DFT results

Compound	Space group	System	Theory	Remark	²⁹Si A-tensor principal component of least magnitude [MHz]	Middle principal silicon-29 HFC value by magnitude [MHz]	Largest-magnitude principal value of the ²⁹Si hyperfine tensor [MHz]
4H-SiC	P63mc	P on Si's site next to a vacancy of Si, 4H polytype, charge 0, spin 3/2, on the hexagonal site of Si and the quasi-cubic site of Si, about Cs symmetry, nucleus: Si with 4 C at 1.84 to 1.91 Å, 1.84 Å from the atom with the most spin, mean of 2 alike	HSE06	the isotropic part lacks core polarization	9.66	10.3	10.6
diamond cubic Si	Fd-3m	Ge on Si's site next to Zn on Si's site, charge +1, spin 3/2, about C3v symmetry, nucleus: Si with 4 Si at 2.36 Å, 5.92 Å from the atom with the most spin, mean of 3 alike	HSE06	the ground state is unsure; probably depends on the cell's size; sensitive to the k-mesh; the isotropic part lacks core polarization	-1.16	-1.20	-6.23
β-Si$_3$N$_4$	-	vacancy–hydrogen defect pair (Vac$_{N}$–H$_{i}$), charge -1, spin 1/2, on the N site with 3 Si at a mean 1.74 Å, about C1 symmetry, nucleus: Si with 4 N at 1.71 to 1.74 Å, 5.48 Å from the atom with the most spin	HSE06	this charge is never the stable one; the isotropic part lacks core polarization	-33.9	-34.0	-40.1
zincblende SiGe	No. 216	vacancy–hydrogen defect pair (Vac$_{Si}$–H$_{i}$), an ordered alloy, charge -2, spin 1/2, about Cs symmetry, nucleus: Si with 4 Ge at 2.40 to 2.42 Å, 6.3 Å from the atom with the most spin, mean of 2 alike	HSE06	the isotropic part lacks core polarization	-9.01	-9.33	-16.1
α-quartz SiO$_2$	No. 154	scandium on the silicon site (Sc$_{Si}$), charge +1, spin 1, about C1 symmetry, nucleus: Si with 4 O at 1.59 to 1.67 Å, 3.96 Å from the atom with the most spin	HSE06	a lower, rearranged state exists; the isotropic part lacks core polarization	17.6	19.1	19.6
sinoite (Si$_2$N$_2$O)	-	oxygen–vacancy defect pair (O$_{N}$–Vac$_{Si}$), charge 0, spin 1/2, about C1 symmetry, nucleus: Si with 1 O at 1.61 Å and 3 N at 1.69 to 1.79 Å, 2.51 Å from the atom with the most spin	HSE06	the isotropic part lacks core polarization	-10.9	-11.9	-16.9